Simulation summary

HSE06 on r2SCAN+rVV10 geometries gives antipolar orthorhombic (Pbca) ZrO2 with La on 12.5% of the cation sites and compensating vacancies on 3.12% of the O sites (clamped to the polar phase's (001) plane at +2% biaxial strain, in its own lowest orientation, one quasi-random Zr28La4O62 cell) (remark: not checked against measurements) a theoretical electronic band gap (counting any defect levels) of 5.26 eV.